First-principles data

1. MoFe2B4 (Immm), (001) surface plane, 12.5 Å film: DFT-r2SCAN (remark: doubtful: it includes the strain energy of another functional's geometry) surface energy 2.05 J/m2
2. ordered GaP0.5As0.5 (P3m1), (11-20) surface plane, 5.9 Å film: r2SCAN+SOC (remark: doubtful: it includes the strain energy of another functional's geometry) surface energy 0.75 J/m2
3. face-centered cubic Pd, (111) surface plane, 17.9 Å film: DFT (LDA) (remark: doubtful: it includes the strain energy of another functional's geometry) surface energy 1.90 J/m2 [observed: Pd (fcc, Fm-3m): mean surface energy = 2.1 J/m²]
4. LaRh2As2 (P4/nmm), (100) surface plane, 4.3 Å film: PET-OMat-S (machine-learned potential) surface energy 0.91 J/m2
5. MoCr2Si6 (C222), (001) surface plane, 12.9 Å film: PBE+rVV10L (remark: doubtful: it includes the strain energy of another functional's geometry) surface energy 2.23 J/m2
6. In2AsSb (P3m1), (11-20) surface, 9.0 Å film: MACE-MPA-0 (machine-learned potential) surface energy 0.35 J/m2
7. LiBeAs (P4/nmm), (100) surface plane, 11.2 Å film: DFT-PBE (remark: doubtful: it includes the strain energy of another functional's geometry) surface energy 0.57 J/m2
8. TiMo3N2 (Imm2), (100) surface plane, 8.5 Å film: SevenNet-0 (machine-learned potential) surface energy 1.68 J/m2